First-principles data

Formula  Space group  System  Theory  Remark  ΔEf [eV]
HfSn2GeO8  P-4m2, tetragonal  neutral V_{O} defect (next to 1 Hf and 2 Sn), 24-atom cell, chemical potentials of the pure elements  HSE06  -  4.27
Mg4Pt2GaSi  P-6m2  neutral Ga-on-Mg antisite (next to 3 Ga, 4 Mg and 4 Pt), 32-atom cell, from the pure elements  r2SCAN  -  0.56
Pd7B3  P6_3mc, hexagonal  neutral B_{i} defect, Pd-rich limit, 40-atom supercell  PBEsol  -  2.14
cubic Laves phase YbFe2  -  neutral V_{Fe} defect, Yb-rich limit, 24-atom supercell  PBEsol  doubtful  1.84